Computed values

compound & system & theory & optical absorption of the free-standing film at λ = 193 nm [%] \\
\hline
Rb2AuCuTe2 & (100) film, about 8 Å thick (on the ordered crystal's own axes), with Cs for the outermost Rb & r²SCAN & 10.24 \\